Simulation summary

* carborundum in P63mc (6H): r2SCAN+rVV10 calculated E_g 2.36 eV